Calculations on orthorhombic perovskite BTO (biaxially strained by +3% in the (001) plane, cell otherwise fixed) with PBE0 yield a calculated E_gap of 4.39 eV. In experiments on unstrained BaTiO3 (tetragonal, P4mm), the band gap is 3.2 eV (approximate). Calculations on Pt2Se6Sn (P-3m1, trigonal) (ε_[0001] = +1%, uniaxial) with rev-vdW-DF2 yield a calculated E_gap of 0.00 eV. Calculations on WC-type molybdenum mononitride (P-6m2, hexagonal) (ε_[1-100] = -1%, uniaxial) with AM05 yield a calculated E_gap of 0.00 eV. When unstrained MoN (phase not stated) is measured, the band gap is 0 eV (a metal, no gap). With DFT-HSE06, we obtain for HgS3Se2Zn4 (R3m, rhombohedral) a calculated E_gap of 1.94 eV. Calculations on sodium lanthanum titanate (I-42m, tetragonal) with DFT-r2SCAN yield a calculated E_gap of 2.55 eV. Calculations on AlGaIn2N4 (Cm, monoclinic) with PBE+D2 yield a calculated E_gap of 0.73 eV. With GW (G₀W₀@LDA), we obtain for O4SiSn (Cmmm, orthorhombic) ((001)-plane biaxial strain: +3%) a calculated E_gap of 3.73 eV. With DFT-PBE, we obtain for Ag (Fm-3m) (+3.6% uniaxial strain along [110]) a calculated E_gap of 0.00 eV. In the lab, unstrained Ag (Fm-3m) shows a band gap of 0 eV (a metal, no gap).